First-principles data

formula & symmetry & system & functional & remark & result \\
\hline
InGaAs2 & - & recoiling As atom, CuAu-ordered zinc blende structure, bonded to 2 Ga and 2 In, 144-atom cell at 0 K, kicked about 3° off [1-1-1], 66° from pointing at a bonded neighbour, on a line that passes 2.3 Å from the As atom 3.7 Å ahead & r2SCAN molecular dynamics & - & maximum displacement of the primary knock-on atom after a recoil of 6.91 eV 2.64 Å; maximum displacement of the primary knock-on atom after a recoil of 8.29 eV 2.96 Å; maximum displacement of the primary knock-on atom after a recoil of 9.95 eV 3.67 Å; maximum displacement of the primary knock-on atom after a recoil of 10.9 eV 6.20 Å; maximum displacement of the primary knock-on atom after a recoil of 11.9 eV 6.27 Å \\
indium phosphide & F-43m & P PKA, [0.75 0.4 1] knock-on in a 144-atom cell at 0 K, 4-fold coordinated by In, launched 54° from the vector to a bonded neighbour, initial line of flight passing 1.4 Å from the P atom 3.9 Å ahead & r2SCAN molecular dynamics & - & maximum displacement of the primary knock-on atom after a recoil of 6.91 eV 2.46 Å; maximum displacement of the primary knock-on atom after a recoil of 8.29 eV 2.85 Å; maximum displacement of the primary knock-on atom after a recoil of 9.95 eV 4.21 Å; maximum displacement of the primary knock-on atom after a recoil of 11.9 eV 5.60 Å; maximum displacement of the primary knock-on atom after a recoil of 13.1 eV 5.54 Å; maximum displacement of the primary knock-on atom after a recoil of 14.3 eV 6.74 Å \\
boron nitride & - & B PKA, hexagonal BN structure, atom with 3 N neighbours, 192 atoms at 0 K, lattice from r2SCAN+rVV10, recoil direction [-0.54 -0.46 1 0.4] (43° from a bond), passing 0.8 Å from the B atom 5.0 Å along the path & r2SCAN molecular dynamics & - & maximum displacement of the primary knock-on atom after a recoil of 11.9 eV 1.26 Å; maximum displacement of the primary knock-on atom after a recoil of 14.3 eV 1.49 Å; maximum displacement of the primary knock-on atom after a recoil of 17.2 eV 1.84 Å; maximum displacement of the primary knock-on atom after a recoil of 20.6 eV 2.39 Å; maximum displacement of the primary knock-on atom after a recoil of 24.8 eV 3.17 Å; maximum displacement of the primary knock-on atom after a recoil of 29.7 eV 3.87 Å \\
InGaZnO4 & - & recoiling O atom, layered, Ga/Zn-ordered structure, axes b < a < c, bonded to 3 In and 1 Zn, 182-atom cell at 0 K, kicked along [-0.74 1 -0.52], 51° from pointing at a bonded neighbour, on a line that passes 0.7 Å from the Ga atom 3.8 Å ahead & r2SCAN molecular dynamics & may be off, as a trajectory didn't conserve energy well & maximum displacement of the primary knock-on atom after a recoil of 17.2 eV 2.87 Å \\